Calculated properties

formula & space group & case & method & remark & result & measured \\
\hline
fluorite-type CoSi2 & Fm-3m & (1 1 1) facet, 15.5 Å film & DFT (PBE) & - & theoretical bandgap 0.0 eV & - \\
FeSb2 & Pnnm & (0 1 0) facet, 6.4 Å film & DFT (PBEsol) & doubtful & average nearest-neighbour interatomic distance 2.466 Å; film thickness t from the outermost nuclear positions 5.191 Å; minimum nearest-neighbour distance 2.439 Å & - \\
BiSbSe3 & R3m & Ge atom occupying a Sb lattice site, 1 in 7 & SCAN & doubtful: the moment doesn't fit the electron count, so bands are partly filled on this k-mesh & total magnetic moment per cell 0.631 μ_B; highest spin moment of any atom 0.061 μ_B & - \\
Al4Cu2IrNi & Cmmm & - & DFT (PBE) & - & unit-cell edge length a 5.936 Å; unit cell dimension b 8.431 Å; c-axis lattice parameter 4.207 Å; calculated density 7.665 g/cm3; average nearest-neighbour interatomic distance 2.561 Å; average distance between Ir and its 14 nearest neighbours 2.750 Å & - \\
half-Heusler AsCdLi & - & (1 1 0) facet, 8.9 Å film & DFT (PBEsol) & - & ionisation energy 4.3 eV & - \\
LaSc & P4/mmm & - & DFT (PBEsol) & - & cell volume per atom 29 Å^3/atom & - \\
INZr & R-3m & neutral Zr monovacancy, 24-atom cell & DFT-LDA & doubtful: the moment doesn't fit the electron count, so bands are partly filled on this k-mesh & total magnetic moment per cell 1.412 μ_B; highest spin moment of any atom 0.348 μ_B & - \\
2H-Te2W & - & 2D form, 3 layers & DFT-LDA & - & ionisation energy 4.9 eV & - \\
HgMg3O6Zn2 & C2 & (1 0 0) facet, 14.7 Å film & DFT (PBEsol) & - & ionisation energy 5.9 eV & - \\
In3Ga2P3As2 & Imm2 & (010) surface, 6.1 Å film & PET-MAD-S 1.6 (machine-learned potential) & - & surface energy σ 0.7 J/m^2 & - \\
BiSb & R3m & (11-20) surface, 8.9 Å film & LAK & doubtful: it includes the strain energy of another functional's geometry & surface energy σ 0.2 J/m^2 & - \\
Ti & - & (0001) film, about 14 Å thick, with Ag for the outermost Ti & r2SCAN meta-GGA & - & D(E) averaged from about 0.2 eV below to about 0.2 eV above EF 0.893 states/eV per atom & - \\
W4Se5Te3 & Pm & neutral W-on-Se antisite (site 2 of 5), 24-atom cell & rVV10 & - & average outward relaxation of the first-neighbor shell around the defect -0.183 Å; largest host-atom relaxation distance 0.235 Å & - \\
Al2Cu & P-3m1 & neutral Cu monovacancy, 27-atom cell & DFT (PBE) & - & average outward relaxation of the first-neighbor shell around the defect -0.011 Å; largest host-atom relaxation distance 0.074 Å & - \\
Al3AsBi3In & Cm & (0 1 0) facet, 6.6 Å film & DFT-LDA & - & E_vac − EF 4.9 eV & - \\
SrIn2As2 & P63/mmc & Pb substituting for As, 1 in 12 & PBEsol+D3 & doubtful & total magnetic moment per cell 0.333 μ_B; highest spin moment of any atom 0.025 μ_B & - \\
SiSe2 & C2/c & S substituting for Se, 1 in 24 & rev-vdW-DF2 & - & theoretical maximum gap around the Fermi energy 1.452 eV; theoretical gap between the highest occupied and lowest unoccupied levels 1.452 eV & undoped SiSe2 (phase not stated): band gap 2.4 eV \\
ordered CdSe0.5Te0.5 & P-4m2 & neutral Te antisite on the Se site, 32-atom cell & DFT-LDA & - & theoretical maximum gap around the Fermi energy 0.242 eV; theoretical gap between the highest occupied and lowest unoccupied levels 0.242 eV & - \\
rhombohedral S2W & - & - & DFT-LDA & - & theoretical lowest direct bandgap 1.904 eV & smallest direct gap 2.06 eV (3R, 77 K, A exciton transition energy, exciton binding not added) \\
PdRu3 & Pm-3m & (111) surface, 8.7 Å film & DFT (PBE) & - & E_vac − EF 5.0 eV & - \\
GaNbO4 & C2/m & (110) surface, 7.2 Å film & r2SCAN meta-GGA & doubtful: it includes the strain energy of another functional's geometry & surface energy σ 0.7 J/m^2 & - \\
In2Ga2P2SbAs & Pm & - & DFT (PBEsol) & - & aggregate compressional wave velocity VP 4.529 km/s; vt (polycrystal) 2.515 km/s; ΘD (elastic) 283.9 K & - \\
elpasolite CrF6KRb2 & - & - & DFT (PBE) & - & theoretical bandgap 2.4 eV & - \\
GaPSZn & R3m & (11-20) facet, 5.7 Å film & DFT (PBE) & - & theoretical bandgap 1.2 eV & - \\
ordered In0.6Ga0.4P & Imm2 & - & revPBE & - & electron effective mass 0.07 m_0 & - \\
MgSe4Y2 & Fd-3m & - & PET-OMAD-S (machine-learned potential) & - & cell volume per atom 27 Å^3/atom & - \\
TiMoN2 & P-3m1 & (10-10) surface, 7.4 Å film & DFT (PBEsol) & - & D(E) averaged from about 0.2 eV below to about 0.2 eV above EF 0.578 states/eV per atom & - \\
Ag & - & (001)-oriented film, about 10 Å thick, with Ir for the outermost Ag & RPBE & - & E_vac − EF 5.4 eV & - \\
AsHg2I & R3m & Se atom occupying an As lattice site, 14.3% Se & DFT (PBEsol) & - & unit-cell edge length a 4.518 Å; c-axis lattice parameter 22.85 Å; average distance from the dopant site to its 4 nearest neighbors 2.702 Å; relative variation of the volume per atom 0.722 % & - \\
ordered Zr0.5Hf0.25Ti0.25GeSi & C2 & - & r2SCAN meta-GGA & - & calculated density 6.767 g/cm3; average nearest-neighbour interatomic distance 2.647 Å; unit-cell edge length a 8.945 Å; unit cell dimension b 8.723 Å; c-axis lattice parameter 5.105 Å; conventional unit cell angle β 90.03 deg & - \\
CGe2Pb2Sn & I-4m2 & (1 0 0) facet, 8.3 Å film & rev-vdW-DF2 & doubtful: it includes the strain energy of another functional's geometry & surface energy σ 0.6 J/m^2 & - \\
ordered InP0.5As0.5 & I-42d & (1 1 0) facet, 8.4 Å film & DFT-LDA & - & theoretical lowest direct bandgap 1.133 eV & - \\